rhombohedral Ni8Ti7TaO24 (nickel titanium tantalum oxide) (space group R3), double counting: following, kelvin: 600; r²SCAN+DMFT at 600 K; relative change in ρ at one-tenth of the assumed scattering rate 49 %